DFT results

## vacant O site with NH introduced, near the interface of amorphous SiO₂ on amorphous InGaZnO₄, z = 1.2 Å into amorphous InGaZnO₄, with z = 0 at interface 2
r²SCAN results
remark: one site in one model; includes a wider rearrangement of the stack; a lower structure may be missing; not checked against measurements
energy gain upon attaching a gas-phase NH radical (EF − E_VBM = 0 in amorphous InGaZnO₄): 2.24 eV
binding energy relative to an isolated NH radical (positive if bound) with the Fermi level at midgap of amorphous InGaZnO₄: 3.75 eV

## vacant O site with NH introduced, near the interface of amorphous Al₂O₃ on amorphous InGaZnO₄, z = 2.0 Å into amorphous Al₂O₃, with z = 0 at interface 1
HSE results
remark: one site in one model; not checked against measurements
binding energy (positive if bound) relative to a free NH radical, charge +1 before and after: 3.84 eV
binding energy (positive if bound) relative to a free NH radical, charge 0 before and after: 5.24 eV

## vacant O site with NH introduced, near the interface of amorphous HfO₂ on amorphous In₂O₃, z = 6.5 Å into amorphous In₂O₃, with z = 0 at interface 1
HISS results
remark: one site in one model; the passivant doesn't stay bonded at the defect; not checked against measurements
binding energy (positive if bound) relative to a free NH radical, charge +1 before and after: 3.75 eV